Calculated properties

TaMoCo in I4mm | EAM (force field) (remark: doubtful: it relaxed to a cell whose proportions differ from the given one's by over 8%; without LO-TO splitting) | highest Γ-point phonon frequency: 215 1/cm
Mn₃PtNi₂ in Pmma | DFT-LDA | electronic density of states near the Fermi level (within about 0.4 eV): 1.007 states/eV per atom | near-E_F spin polarization: -11.48 % | highest spin moment of any atom: 3.389 μB
CdGeN2 in R-3m | PET-OMat-S (machine-learned potential) | formation energy per atom: 0.7 eV/atom
Sr₂RuZnO₆ in C2/m | GGA-PBEsol | net magnetic moment μ: 0.2 μ_B/atom
PoCl2 in Fm-3m | MS1 | electronic density of states near the Fermi level (within about 0.2 eV): 1.115 states/eV per atom | mean Fermi velocity ⟨v_F⟩: 4.285 10⁵ m/s | relative energy E_rel (reference: P4/mmm structure): 217.3 meV atom⁻¹
germyl chloride (GeH₃Cl) in Cmc2₁, under 1 GPa | r2SCAN+D3(BJ)-ATM (remark: doubtful) | hole effective mass (harmonic mean over directions): 1.227 m_e
fluorine (F) in Pbca | DFT-LDA (remark: doubtful) | hole effective mass (harmonic mean over directions): 5.240 m_e
Ba₂TiTaO₆ in Fm3̄m, under 1.5 GPa | HSE | electronic density of states near the Fermi level (within about 0.2 eV): 0.167 states/eV per atom
BaRhSeO₆ in P312, fixed BaRhTeO₆ cell | GGA-PBEsol | near-E_F spin polarization: -69.24 % | highest spin moment of any atom: 0.528 μB
SrSnN₂O₈ in C2/m | r2SCAN-L | electron effective mass m*: 0.71 m_e
CrMoCN in P3m1, -2% biaxial strain parallel to (0001) | GGA-PBEsol | electronic density of states near the Fermi level (within about 0.2 eV): 0.461 states/eV per atom | mean Fermi velocity ⟨v_F⟩: 4.436 10⁵ m/s | total energy per atom referenced to zero strain: 17.42 meV atom⁻¹ | average in-plane normal stress (+ tensile, − compressive): -15.67 GPa
BaZrAs₂ in P6₃/mmc, +1% biaxial strain parallel to (101̄0) | r²SCAN | electronic density of states near the Fermi level (within about 0.2 eV): 0.155 states/eV per atom | total energy per atom referenced to zero strain: 2.065 meV atom⁻¹ | average in-plane normal stress (+ tensile, − compressive): 1.273 GPa
ZrSn₃S₇Te in P3m1, under uniaxial strain of -0.8% in the [11̄00] direction | HSE | electronic density of states near the Fermi level (within about 0.4 eV): 0.122 states/eV per atom
BZO (BaZrO₃) in I4/mcm, shear strain of +4.5% between the [100] and [001] directions | G0W0+BSE | reflectance at 589 nm: 14.48 % | refractive index n (λ = 589 nm): 2.228
MgYIr₄ in F4̄3m | SCAN+rVV10 | formation energy per atom: -0.7 eV/atom
LuAsSb in P4/nmm, fixed CeAsSb cell | r²SCAN (remark: doubtful) | electronic density of states near the Fermi level (within about 0.2 eV): 0.661 states/eV per atom
GaB₂As₃ in P6₃mc, -1% biaxial strain parallel to (0001) | r²SCAN | relative change in the (0001) interplanar spacing: 0.228 %
CrHfF₆ in I4/mmm, (110)-layered antiferromagnetic order | HSEsol (remark: doubtful: it includes the strain energy of another functional's geometry) | energy difference ΔE relative to the ferromagnetically initialised solution: -4.42 meV per Cr atom
LiLuNiSn in F4̄3m | EV93 (remark: doubtful) | mean electronic dielectric constant ε_∞: 23.13 | long-wavelength index of refraction (isotropic average): 4.809
Ba₆CdAu in I4/mmm | PET-MAD-S 1.6 (machine-learned potential) | stiffness matrix element C44: 8.04 GPa | Poisson's ratio (Voigt–Reuss–Hill average): 0.313
Tl2RhF6 in Fm-3m, -1% uniaxial strain along [110] | PET-OMat-S (machine-learned potential) | volume: 18 Å^3/atom
orthorhombic MnAl₆, under uniaxial strain of -0.8% in the [010] direction | r2SCAN+rVV10 | volume: 15 Å^3/atom
ZrPd₂Sb in P6₃/mmc | PET-OMat-S (machine-learned potential) (remark: without LO-TO splitting) | highest Γ-point phonon frequency: 182 1/cm
Li₅PTe in P4/mmm | GGA-PBEsol | calculated lowest direct bandgap: 1.656 eV
MnFeAu₄Ga₂ in P4/mmm | HSE | electronic density of states near the Fermi level (within about 0.2 eV): 0.246 states/eV per atom | near-E_F spin polarization: -18.55 % | highest spin moment of any atom: 4.401 μB
Pb₅S₂SeTe₂ in I4mm, under 1.5 GPa | PET-MAD-S 1.6 (machine-learned potential) | volume: 30 Å^3/atom
Sc₂PSe in Pmmn, +1.5% (001) biaxial strain, out-of-plane dimension fixed | HSE | electronic density of states near the Fermi level (within about 0.2 eV): 0.273 states/eV per atom | total energy per atom referenced to zero strain: 6.355 meV atom⁻¹ | average in-plane normal stress (+ tensile, − compressive): 3.350 GPa
TiMnIr in Imma, fixed ZrMnIr cell | GGA-PBEsol | net magnetic moment μ: 0.0 μ_B/atom
Na₂SnBrI₃ in I4mm | GGA-PBEsol | volume: 42 Å^3/atom
C26H16O2 in P2/c | r2SCAN+D3(BJ) | formation energy per atom: -0.1 eV/atom
ordered MgSe₀.₈Te₀.₂ in I4/mmm | GGA-PBEsol | median energy of optical excitations: 5.100 eV
Ag₄Ga₃ in I4mm | GGA-PBEsol | volume: 17 Å^3/atom